m-zirconia, Ni-for-Zr substitution, charge +1, spin 1/2, about C1 symmetry, nucleus: Zr with 7 O at 2.04 to 2.42 Å, 2.42 Å from the atom with the most spin | HSE06 hybrid DFT (remark: hardly checked against measurements for such a metal; a lower, rearranged state exists; the isotropic part is numerically unsure by about 3 MHz; the isotropic part lacks core polarization) | principal ⁹¹Zr hyperfine value (smallest in size): 5.77 MHz | principal ⁹¹Zr hyperfine value (middle in size): 6.05 MHz | principal ⁹¹Zr hyperfine value (largest in size): 6.74 MHz
HfZrO4 (Pc), F on O's site next to Y on Hf's site, polar orthorhombic phase, Hf and Zr in alternate (001) planes, charge -1, spin 1/2, on the O site with 1 Hf and 2 Zr at a mean 2.11 Å, about C1 symmetry, nucleus: Zr with 6 O at 2.11 to 2.39 Å and 1 F at 2.18 Å, with the most spin | HSE06 hybrid DFT (remark: hardly checked against measurements for such a metal; this charge is never the stable one; much of the isotropic part may be the PAW potential's error; the isotropic part is numerically unsure by about 3 MHz; the orbital term is left out, and may be large; the isotropic part lacks core polarization) | principal ⁹¹Zr hyperfine value (smallest in size): 47.6 MHz | principal ⁹¹Zr hyperfine value (middle in size): 77.3 MHz | principal ⁹¹Zr hyperfine value (largest in size): 97.9 MHz